Q: What does DFT-r2SCAN give for orthorhombic ScHfC in Pmmn?
A: The bulk resistivity times mean free path along the axis where the product is largest is 22.8 ×10⁻¹⁶ Ω m².

Q: What does DFT-r2SCAN give for Pd6Cu5Al in Cmmm?
A: The bulk resistivity times mean free path along the axis where the product is largest is 14.8 ×10⁻¹⁶ Ω m².

Q: What does DFT-r2SCAN give for orthorhombic Rh5In2As in Pbam?
A: The bulk resistivity times mean free path along the axis where the product is largest is 27.8 ×10⁻¹⁶ Ω m².

Q: What does DFT-r2SCAN give for rhombohedral Sc2MgRh4Ga in R-3m?
A: The bulk resistivity times mean free path along the axis where the product is largest is 16.1 ×10⁻¹⁶ Ω m².

Q: What does DFT-r2SCAN give for tetragonal CaRh2GaSn in P4/nmm?
A: The bulk resistivity times mean free path along the axis where the product is largest is 23.4 ×10⁻¹⁶ Ω m².

Task: estimate the DFT-r2SCAN result for tetragonal LaIrPN in P4/nmm.
Answer: bulk resistivity times mean free path along the axis where the product is largest 59.0 ×10⁻¹⁶ Ω m²

Task: estimate the DFT-r2SCAN result for La2MgPd3Al4 in P-4m2.
Answer: bulk resistivity times mean free path along the axis where the product is largest 34.8 ×10⁻¹⁶ Ω m²

Task: estimate the DFT-r2SCAN result for hexagonal YIr3Ge2 in P6/mmm.
Answer: bulk resistivity times mean free path along the axis where the product is largest 39.3 ×10⁻¹⁶ Ω m²

Task: estimate the DFT-r2SCAN result for SrIrGa5 in P4/mmm.
Answer: bulk resistivity times mean free path along the axis where the product is largest 20.1 ×10⁻¹⁶ Ω m²

Q: What does DFT-r2SCAN give for Ca2Cu2Ge in C2/c?
A: The bulk resistivity times mean free path along the axis where the product is largest is 77.0 ×10⁻¹⁶ Ω m².

Task: estimate the DFT-r2SCAN result for monoclinic Ir3Zn22 in C2/m.
Answer: bulk resistivity times mean free path along the axis where the product is largest 20.3 ×10⁻¹⁶ Ω m²

Task: estimate the DFT-r2SCAN result for V2Fe3Pt4 in C2/m.
Answer: bulk resistivity times mean free path along the axis where the product is largest 19.6 ×10⁻¹⁶ Ω m² and charge-current spin polarization Pj 10 %